Calculated properties

formula & symmetry & system & theory & remark & result \\
\hline
O4 Ti1 W1 & Cmmm, no. 65 & (100) slab, slab thickness = 13.3 Å & DFT (r2SCAN) & - & mean density of states in a window of roughly ±0.2 eV centred on EF 0.474 states/eV per atom \\
Co2 Cu1 & P2/m, no. 10 & - & DFT (r2SCAN) & - & mean density of states in a window of roughly ±0.2 eV centred on EF 0.662 states/eV per atom; spin polarization around the Fermi energy -59.78 %; highest spin moment of any atom 1.951 Bohr magnetons \\
Te2 Zr1 & P-3m1, no. 164 & - & PBE+D3(BJ) & - & mean density of states in a window of roughly ±0.2 eV centred on EF 0.339 states/eV per atom; average Fermi velocity 5.353 10⁵ m/s \\
CsCl-type LaHg & Pm-3m & (110) surface, 11.1 Å film & DFT (LDA) & - & mean density of states in a window of roughly ±0.2 eV centred on EF 1.243 states/eV per atom \\
Ge2 W1 & I4/mmm, no. 139 & (001) slab, slab thickness = 4.1 Å & DFT (PBEsol) & - & mean density of states in a window of roughly ±0.2 eV centred on EF 1.238 states/eV per atom \\
L12 Ni3Fe & Pm-3m, no. 221 & (111) slab, slab thickness = 8.1 Å & DFT (PBEsol) & - & mean density of states in a window of roughly ±0.2 eV centred on EF 0.819 states/eV per atom; spin polarization around the Fermi energy -67.21 %; highest spin moment of any atom 2.934 Bohr magnetons \\
BeNi & Pm-3m & - & vdW-DF-cx & - & mean density of states in a window of roughly ±0.2 eV centred on EF 0.467 states/eV per atom; average Fermi velocity 4.580 10⁵ m/s \\
As2 Ni1 & - & (111)-cut slab, roughly 10 angstroms thick & revPBE & doubtful & mean density of states in a window of roughly ±0.2 eV centred on EF 0.459 states/eV per atom \\
Au1 Cu1 Sn2 & Imm2, no. 44 & (010) slab, slab thickness = 10.5 Å & DFT (PBEsol) & - & mean density of states in a window of roughly ±0.2 eV centred on EF 0.454 states/eV per atom \\
WP2 & C2/m & - & DFT (PBE) & - & mean density of states in a window of roughly ±0.2 eV centred on EF 0.297 states/eV per atom \\
Cu2Sb2Se5 & P-3m1 & - & PBEsol+D3(BJ) & - & mean density of states in a window of roughly ±0.2 eV centred on EF 0.616 states/eV per atom \\
As1 Ba1 Fe2 P1 & I4mm, no. 107 & - & DFT (r2SCAN) & - & mean density of states in a window of roughly ±0.2 eV centred on EF 0.546 states/eV per atom \\